First-principles data

Calculations on monoclinic PbMn3O7 in P2_1/m with PBE+U yield a unit cell dimension a of 6.411 Å, a b lattice parameter of 3.867 Å, a lattice constant c of 10.54 Å and a β angle of the conventional unit cell of 98.10 degrees.